DFT results

crystal	case	theory	remark	shortest Al–N bond length [Å]	longest Al-N bond distance [Å]	length of the Al-O bond to the adsorbed species [Å]
AlN(10-10) (clean surface)	surface Al atom (bonded to 3 N, and to O of the adsorbate; level with the adsorbate-free surface's top heavy atom) beside intact adsorbed MoO2Cl2, coverage 1.08 per nm²	r2SCAN+rVV10	partly dissociated, with a bond stretched by over 18%; at best metastable, as a reacted form is lower	1.78	1.90	1.84